Simulation summary

* thermal atomic layer deposition of ruthenium from (p-cymene)(1,3-cyclohexadiene)ruthenium and HCHO on the Ru(0001) surface, doses: 10 Pa for 2 s then 100 Pa for 10 s, with 5 s purges, chd: 1,3-cyclohexadiene, cymene: p-cymene: a mean-field microkinetic model on r²SCAN+rVV10//rev-vdW-DF2 (worse than guessing on published processes) (remark: this model missed its lab check; the model has no sink for the precursor's carbon, so any that stays limits growth; no growth of Ru, with solid C favoured; that may be false, as this functional puts deposition too far uphill; not yet steady) net Ru atom uptake per ALD cycle at 200 °C 0.0053 atoms/nm²